Computed values

compound & symmetry & functional & result \\
\hline
Na2InPaTe4 & P2/m & r2SCAN+rVV10 & states at the Fermi level per eV per atom of its element (In 5s) 0.73; states at the Fermi level per eV per atom of its element (In 5p) 0.021; states at the Fermi level per eV per atom of its element (Pa 6d) 0.49; states at the Fermi level per eV per atom of its element (Pa 5f) 0.86; states at the Fermi level per eV per atom of its element (Te 5s) 0.009; states at the Fermi level per eV per atom of its element (Te 5p) 0.16 \\
tetragonal TaO(PO₄) & #85 & r2SCAN with spin–orbit coupling & valence spin splitting 0.00 meV; valence spin splitting coefficient α 0.00 eV Å; conduction spin splitting 0.00 meV; conduction spin splitting coefficient α 0.00 eV Å \\
monoclinic YAg₃P₂S₈ & #15 & r2SCAN shifted to the HSE06 gap & refractive index at long wavelengths 2.38; electronic permittivity 5.68; refractive index at 589 nm 2.50; birefringence at long wavelengths 0.064; birefringence at 589 nm 0.086; Abbe number 15 \\
orthorhombic Hf-Zr-Ni compound HfZrNi₂ & #38 & r²SCAN & volume 16.3 Å³ per atom \\
cubic francium ytterbium chloride (FrYbCl₃) & #221 & r2SCAN+rVV10 & mean Bader charge (Fr) 0.88 e; mean Bader charge (Yb) 1.59 e; mean Bader charge (Cl) -0.83 e \\
tetragonal Co-Cu-Al compound Co₃CuAl₄ & #123 & r²SCAN & colour CIELAB (L*) 74; colour CIELAB (a*) 2; colour CIELAB (b*) 7; colour CIELAB (C*) 7 \\
Sr2AuGe & P21/m & r²SCAN & formation energy -0.71 eV per atom \\
rhombohedral strontium manganese oxide (Sr₃Mn₂O₆) & #167 & r2SCAN+U & electron mass (in the ab plane) 7.2 m_e; electron mass (along c) 5.2 m_e \\
rhombohedral lanthanum iron silicide (LaFeSi₂) & #166 & r²SCAN & absorption of a small sphere in water (400 to 700 nm) 17 μm²/μm³; absorption of a small sphere in water (700 to 1350 nm) 6.4 μm²/μm³ \\
monoclinic Nb-Mo compound Nb₁₀Mo & #12 & r²SCAN & permittivity at 633 nm (ε1) -3.8; permittivity at 633 nm (ε2) 22 \\
Na3Cr3USe8 & R-3m & r²SCAN & volume 22.9 Å³ per atom \\
cubic Zr-Fe-Cu compound ZrFe₄Cu & #216 & r²SCAN & log moment slope with log volume 0.88; hydrostatic bulk modulus 143 GPa \\
AgMnBr4 & C2/m & r2SCAN+U+rVV10 & site moments (Ag) -0.25 μB; site moments (Mn) 4.46 μB \\
orthorhombic rubidium potassium palladium oxide (Rb₂KPdO₂) & #58 & r2SCAN+rVV10 & mean spins with what they induce (Pd) 1 μB \\
monoclinic Y₆Sb₂AsTe₃ & #12 & r2SCAN+rVV10 & mean Bader basin volume (Y) 16.8 Å³; mean Bader basin volume (Sb) 40.9 Å³; mean Bader basin volume (As) 35.1 Å³; mean Bader basin volume (Te) 41.3 Å³ \\
monoclinic strontium scandium zirconium arsenide (Sr₃Sc₂ZrAs₆) & #12 & r2SCAN+rVV10 & unscreened plasma energy of free electrons 3.11 eV; least unscreened plasma energy over polarisations 2.48 eV; lowest plasmon 15.33 eV; sunlight absorbed by an opaque piece 61 %; daylight through a 10 nm film 44 %; width of hyperbolic range 0.00 eV \\
tetragonal hafnium nickel boride (HfNi₄B₄) & #137 & r²SCAN & volume 9.3 Å³ per atom \\
hexagonal Ti₄GeC₂S & #187 & r²SCAN & elastic constant (C11) 323 GPa; elastic constant (C12) 90.3 GPa; elastic constant (C13) 99.0 GPa; elastic constant (C33) 341 GPa; elastic constant (C44) 141 GPa \\
tapiolite FeTa₂O₆ & - & r2SCAN+U & elastic constant (C11) 268 GPa; elastic constant (C12) 174 GPa; elastic constant (C13) 154 GPa; elastic constant (C33) 360 GPa; elastic constant (C44) 78.3 GPa; elastic constant (C66) 191 GPa \\
orthorhombic Nd₃B₂N₄ & #71 & r²SCAN & nearest neighbours (B–N) 1.47 Å; nearest neighbours (Nd–N) 2.48 Å \\
rhombohedral mercury manganese fluoride (HgMnF₂) & #166 & r2SCAN+U+rVV10 & states at the Fermi level 0.013 per eV per atom \\
rhombohedral CrTa₃(PO₄)₆ & #146 & r2SCAN+U & magnetisation 0.074 T \\
monoclinic thallium lead plutonium bromide (TlPb₂PuBr₈) & #10 & r2SCAN+rVV10 & electron mass (along [101]) 4.7 m_e; electron mass (along [10−1]) 48 m_e \\
monoclinic rubidium lanthanum actinium oxide (Rb₃LaAc₂O₆) & #12 & r²SCAN & electrons per atom (filled shells, Ac 6d) 1.2; band centre from the valence band top (filled shells, Ac 6d) -1.43 eV; electrons per atom (filled shells, Ac 5f) 0.5; band centre from the valence band top (filled shells, Ac 5f) -0.93 eV; electrons per atom (filled shells, O 2p) 4.9; band centre from the valence band top (filled shells, O 2p) -0.98 eV \\